Calculated properties

According to DFT-r2SCAN, La$_2$PdP$_2$ in P6$_3$/mmc, no. 194 has a reflectivity for light of wavelength 450 nm of 36 %, a reflectivity for light of wavelength 550 nm of 37 %, a reflectivity for light of wavelength 633 nm of 41 % and a reflectivity for light of wavelength 650 nm of 42 %. At the DFT-r2SCAN level, BaMgAu$_2$Al$_2$ in P$\bar{3}$m1, no. 164 shows a reflectivity for light of wavelength 450 nm of 51 %, a reflectivity for light of wavelength 550 nm of 49 %, a reflectivity for light of wavelength 633 nm of 55 % and a reflectivity for light of wavelength 650 nm of 58 %. According to DFT-r2SCAN, KNa$_2$ in P6$_3$/mmc, no. 194 has a reflectivity for light of wavelength 450 nm of 90 %, a reflectivity for light of wavelength 550 nm of 91 %, a reflectivity for light of wavelength 633 nm of 91 % and a reflectivity for light of wavelength 650 nm of 92 %. At the DFT-r2SCAN level, Y4Ni2Zn5 in P2/m shows a reflectivity for light of wavelength 450 nm of 50 %, a reflectivity for light of wavelength 550 nm of 61 %, a reflectivity for light of wavelength 633 nm of 64 % and a reflectivity for light of wavelength 650 nm of 65 %. At the DFT-r2SCAN level, V$_2$Rh$_3$Pt$_3$ in P$\bar{6}$m2, no. 187 shows a reflectivity for light of wavelength 450 nm of 71 %, a reflectivity for light of wavelength 550 nm of 71 %, a reflectivity for light of wavelength 633 nm of 68 % and a reflectivity for light of wavelength 650 nm of 67 %. At the r2SCAN+rVV10 level, Y$_6$GeSi$_2$Te$_3$ in C2/m, no. 12 shows a reflectivity for light of wavelength 450 nm of 33 %, a reflectivity for light of wavelength 550 nm of 35 %, a reflectivity for light of wavelength 633 nm of 39 % and a reflectivity for light of wavelength 650 nm of 39 %. According to DFT-r2SCAN, Ca2Au4SnGe3 in P-4m2 has a reflectivity for light of wavelength 450 nm of 48 %, a reflectivity for light of wavelength 550 nm of 42 %, a reflectivity for light of wavelength 633 nm of 47 % and a reflectivity for light of wavelength 650 nm of 49 %. At the DFT-r2SCAN level, MgRuSi in Fmmm, no. 69 shows a reflectivity for light of wavelength 450 nm of 40 %, a reflectivity for light of wavelength 550 nm of 34 %, a reflectivity for light of wavelength 633 nm of 35 % and a reflectivity for light of wavelength 650 nm of 35 %. According to DFT-r2SCAN, ScMgNiCu in F$\bar{4}$3m, no. 216 has a reflectivity for light of wavelength 450 nm of 45 %, a reflectivity for light of wavelength 550 nm of 46 %, a reflectivity for light of wavelength 633 nm of 56 % and a reflectivity for light of wavelength 650 nm of 57 %. At the DFT-r2SCAN level, CoIr$_3$ in P$\bar{6}$m2, no. 187 shows a reflectivity for light of wavelength 450 nm of 67 %, a reflectivity for light of wavelength 550 nm of 69 %, a reflectivity for light of wavelength 633 nm of 70 % and a reflectivity for light of wavelength 650 nm of 71 %. At the DFT-r2SCAN level, Co$_2$GeS$_4$ in Fd$\bar{3}$m, no. 227 shows a reflectivity for light of wavelength 450 nm of 31 %, a reflectivity for light of wavelength 550 nm of 36 %, a reflectivity for light of wavelength 633 nm of 41 % and a reflectivity for light of wavelength 650 nm of 40 %. According to DFT-r2SCAN, ScMg$_2$Ge in P4/mmm, no. 123 has a reflectivity for light of wavelength 450 nm of 56 %, a reflectivity for light of wavelength 550 nm of 51 %, a reflectivity for light of wavelength 633 nm of 50 % and a reflectivity for light of wavelength 650 nm of 50 %. At the DFT-r2SCAN level, corundum-type thallic oxide shows a reflectivity for light of wavelength 450 nm of 21 %, a reflectivity for light of wavelength 550 nm of 21 %, a reflectivity for light of wavelength 633 nm of 21 % and a reflectivity for light of wavelength 650 nm of 21 %. At the DFT-r2SCAN level, CaYMg$_2$ in Fm$\bar{3}$m, no. 225 shows a reflectivity for light of wavelength 450 nm of 52 %, a reflectivity for light of wavelength 550 nm of 50 %, a reflectivity for light of wavelength 633 nm of 50 % and a reflectivity for light of wavelength 650 nm of 53 %. At the DFT-r2SCAN level, SrIrPdGa$_2$ in I$\bar{4}$m2, no. 119 shows a reflectivity for light of wavelength 450 nm of 48 %, a reflectivity for light of wavelength 550 nm of 61 %, a reflectivity for light of wavelength 633 nm of 59 % and a reflectivity for light of wavelength 650 nm of 58 %. According to DFT-r2SCAN, LaNi$_2$Si$_2$N in I4/mmm, no. 139 has a reflectivity for light of wavelength 450 nm of 35 %, a reflectivity for light of wavelength 550 nm of 33 %, a reflectivity for light of wavelength 633 nm of 34 % and a reflectivity for light of wavelength 650 nm of 34 %. At the DFT-r2SCAN level, TlNi$_2$S$_2$ in I4/mmm, no. 139 shows a reflectivity for light of wavelength 450 nm of 27 %, a reflectivity for light of wavelength 550 nm of 36 %, a reflectivity for light of wavelength 633 nm of 30 % and a reflectivity for light of wavelength 650 nm of 30 %. According to DFT-r2SCAN, Ca$_2$Ni$_4$SbAs$_3$ in P$\bar{4}$m2, no. 115 has a reflectivity for light of wavelength 450 nm of 32 %, a reflectivity for light of wavelength 550 nm of 40 %, a reflectivity for light of wavelength 633 nm of 50 % and a reflectivity for light of wavelength 650 nm of 52 %. At the DFT-r2SCAN level, Ca$_3$TiTa$_3$N$_8$ in R$\bar{3}$m, no. 166 shows a reflectivity for light of wavelength 450 nm of 34 %, a reflectivity for light of wavelength 550 nm of 29 %, a reflectivity for light of wavelength 633 nm of 23 % and a reflectivity for light of wavelength 650 nm of 22 %. According to DFT-r2SCAN, CuGa4Al in I4/mcm has a reflectivity for light of wavelength 450 nm of 83 %, a reflectivity for light of wavelength 550 nm of 82 %, a reflectivity for light of wavelength 633 nm of 81 % and a reflectivity for light of wavelength 650 nm of 81 %. At the DFT-r2SCAN level, L21 Cu$_2$ZrAl shows a reflectivity for light of wavelength 450 nm of 36 %, a reflectivity for light of wavelength 550 nm of 44 %, a reflectivity for light of wavelength 633 nm of 52 % and a reflectivity for light of wavelength 650 nm of 52 %. At the DFT-r2SCAN level, Ac$_3$Pt$_4$Si$_2$ in C2/m, no. 12 shows a reflectivity for light of wavelength 450 nm of 42 %, a reflectivity for light of wavelength 550 nm of 52 %, a reflectivity for light of wavelength 633 nm of 58 % and a reflectivity for light of wavelength 650 nm of 59 %. According to DFT-r2SCAN, Sc$_4$MgAgAl$_2$ in R$\bar{3}$m, no. 166 has a reflectivity for light of wavelength 450 nm of 50 %, a reflectivity for light of wavelength 550 nm of 55 %, a reflectivity for light of wavelength 633 nm of 55 % and a reflectivity for light of wavelength 650 nm of 55 %. At the DFT-r2SCAN level, ZrAu$_4$In in Cmmm, no. 65 shows a reflectivity for light of wavelength 450 nm of 52 %, a reflectivity for light of wavelength 550 nm of 56 %, a reflectivity for light of wavelength 633 nm of 53 % and a reflectivity for light of wavelength 650 nm of 53 %.